{"compound": "TmPd2Sb", "space_group": "Fm-3m", "system": "compare: mixture", "method": "PBE against the same mixture", "E(compound) − E(competing-phase mixture) in DFT-PBE [meV/atom]": 80}